First-principles data

r2SCAN gives AlScGaIn₃P₆ [C2] a formation energy of -0.56 eV atom⁻¹.
SCAN+rVV10 predicts that Cs4RhO4 [I4/m] (remark: not the ground state; doubtful: it includes the strain energy of another functional's geometry) has a formation energy of -1.37 eV atom⁻¹.
GAM predicts that K2FeRuO6 [R-3m] (remark: doubtful: it includes the strain energy of another functional's geometry) has a formation energy of -0.86 eV atom⁻¹.
r2SCAN predicts that Ti2RuPtBi2 [I-42d] has a formation energy of -0.50 eV atom⁻¹.
r2SCAN+rVV10 predicts that IrNiAg5 [Cm] (remark: doubtful: it includes the strain energy of another functional's geometry) has a formation energy of 0.30 eV atom⁻¹.
PBEsol predicts that GaCu₂BSe₄ [Ama2] has a formation energy of -0.25 eV atom⁻¹.
N12 predicts that Sc3ZnAl2 [P4/mmm] (remark: doubtful: it includes the strain energy of another functional's geometry) has a formation energy of -0.42 eV atom⁻¹.
r2SCAN gives BaHCl2 [P2/m] a formation energy of -2.19 eV atom⁻¹.
r2SCAN predicts that Bi₃ScS₆ [R3̄] has a formation energy of -0.85 eV atom⁻¹.
OFR2 gives CaAsP2 [P-1] a formation energy of -0.62 eV atom⁻¹.
r2SCAN predicts that an atomically thin sheet of ordered AuBr₀.₅I₀.₅ [P4₂cm] (layer count 1) (remark: doubtful: it includes the strain energy of another functional's geometry) has a formation energy of -0.22 eV atom⁻¹.
BEEF-vdW predicts that NbHfSe₃Te [Pm] has a formation energy of -0.90 eV atom⁻¹.